First-principles data

formula; space group; system; method; result
monoclinic Ru2CSi; P2_1; -; DFT (PBEsol); "a 4.444 angstrom; lattice constant b 4.598 angstrom; cell length c 4.699 angstrom; mass per unit volume 8.475 g/cm3; average nearest-neighbor distance 2.091 angstrom; interaxial angle β in the conventional cell 98.64 °"
Ta2ZrN3; P-62m; (10-10) surface, 18.3 Å film; PET-OMAD-S (machine-learned potential); surface formation energy 2.9 J/m²